Calculated properties

When the (011) surface of BeGaBO4 in I212121 is calculated with r²SCAN, the surface formation energy is 0.67 J/m².

We ran r2SCAN+DMFT at 600 K with no U on the anions and a fixed double counting, paramagnetic, from the conductivity under 0.5 eV on copper manganese arsenide in Pnma, #62 (double counting: fixed, bands: r2scan, kelvin: 600, wavelength: 5000) (remark: as a metal, which may be false) and found that its effective plasma frequency ω_p from the DMFT optical spectral weight below 0.5 eV is 2.80 eV.

When RuAl6Ge2 in P-62m, #189 is calculated with r²SCAN, the total magnetic moment per atom is 0.00 μB/atom.

We ran r²SCAN on FeCoBeAl in P4mm, #99 and found that its total magnetic moment per atom is 0.60 μB/atom.

We ran linear response in r2SCAN on Li3Pd2CuH9 in P-3m1, #164 (spin-orbit: if heavy) and found that its electron-phonon coupling strength is 0.63.

We ran r²SCAN on BeGeP2 in I-42d (temperature: 300) and found that its lattice contribution to the thermal conductivity at 300 K, maximized over direction (Boltzmann equation, r2SCAN functional) is 70.06 W m⁻¹ K⁻¹, its average lattice thermal conductivity κ_L at 300 K without isotope scattering (Boltzmann transport equation, r2SCAN) is 80.78 W m⁻¹ K⁻¹, its four-phonon scattering fraction for heat-carrying modes at 300 K from the Boltzmann transport equation with r2SCAN is 5.4 %, its thermal-conductivity-weighted median phonon mean free path at 300 K from r2SCAN BTE calculations is 519.8 nm, its lattice thermal conductivity κ_a at 300 K from r2SCAN BTE calculations is 66.47 W m⁻¹ K⁻¹ and its lattice thermal cond. κ_latt ∥ b (T = 300 K, r2SCAN, Boltzmann eq.) is 66.47 W m⁻¹ K⁻¹.

When MgGa2As2Se4 in R-3m, #166 is calculated with r2SCAN+rVV10, the volumetric mass density is 4.86 g/cm^3, the energy relative to competing phases is 32 meV atom⁻¹ and the cohesion energy is 3.44 eV atom⁻¹.

When a (21-1)-oriented surface of (C2H6)(CH4)(HCl)2(PCl2F) in P-1, #2 is calculated with r2SCAN+rVV10 (remark: perhaps lowered by a distortion), the surface formation energy is 0.08 J/m².

When CuBe30BSe32 in P-42m is calculated with HSE, the computed energy band gap is 3.00 eV.

We ran Boltzmann equation in r2SCAN on ordered CsCdIn0.5Al0.5Te3 in C2/c, #15 (temperature: 300) and found that its Tr(κ_L)/3 at 300 K from DFT (r2SCAN) and the Boltzmann transport equation is 0.28 W m⁻¹ K⁻¹, its κ_lat along the lowest-conductivity axis (T = 300 K, BTE, r²SCAN) is 0.18 W m⁻¹ K⁻¹, its max-to-min anisotropy ratio of the phonon thermal conductivity at 300 K from r²SCAN BTE calculations is 1.78, its mode-averaged phonon linewidth normalized by frequency at 300 K with the r2SCAN meta-GGA is 6.0 % and its proportion of the phonon thermal conductivity due to interband tunnelling at 300 K in r2SCAN is 44 %.

When LaVN2 in I-42d, #122 is calculated with r²SCAN, the E_form is -1.19 eV atom⁻¹.

We ran r²SCAN on TaW5 in Cmmm and found that its total magnetic moment per atom is 0.00 μB/atom.